DFT results

Task: estimate the r2SCAN result for HfZr2Cu4Si4 in Immm.
Answer: Im ε_inter at ħω = 3 eV 18 and Im ε_inter at ħω = 5 eV 11

Task: estimate the r2SCAN result for CaAu2Ga5 in C2/m, No. 12.
Answer: Im ε_inter at ħω = 3 eV 14 and Im ε_inter at ħω = 5 eV 4.1

Task: estimate the r2SCAN result for MgHf2Zr in P4mm, No. 99.
Answer: Im ε_inter at ħω = 3 eV 14 and Im ε_inter at ħω = 5 eV 6.1

Task: estimate the r2SCAN result for SrMg11Au in C2/m, No. 12.
Answer: Im ε_inter at ħω = 3 eV 4.9 and Im ε_inter at ħω = 5 eV 1.3

Task: estimate the r2SCAN result for TiNb2B2 in P4/mbm, No. 127.
Answer: Im ε_inter at ħω = 3 eV 15 and Im ε_inter at ħω = 5 eV 12

Q: What does r2SCAN give for Mg5Pt2Ag in Pbam, No. 55?
A: The Im ε_inter at ħω = 3 eV is 5.4 and the Im ε_inter at ħω = 5 eV is 3.6.

Q: What does r2SCAN give for Li4TaO5 in I4/m, No. 87?
A: The Im ε_inter at ħω = 0.5 eV is 14, the Im ε_inter at ħω = 0.75 eV is 11, the Im ε_inter at ħω = 1 eV is 7.9, the Im ε_inter at ħω = 1.25 eV is 4.5, the Im ε_inter at ħω = 1.5 eV is 2.3 and the Im ε_inter at ħω = 2 eV is 0.64.

Task: estimate the r2SCAN result for Ni3Cu in C2/m, No. 12.
Answer: Im ε_inter at ħω = 0.5 eV 78, Im ε_inter at ħω = 0.75 eV 55, Im ε_inter at ħω = 1 eV 36, Im ε_inter at ħω = 1.25 eV 31, Im ε_inter at ħω = 1.5 eV 24 and Im ε_inter at ħω = 2 eV 17